Simulation summary

Compound  Symmetry  System  Theory  LDA decomposition energy (compound minus competing-phase mixture) [meV per atom]
Hf3SiC2  P63/mmc  compare: mixture  LDA against the same mixture relaxed again  36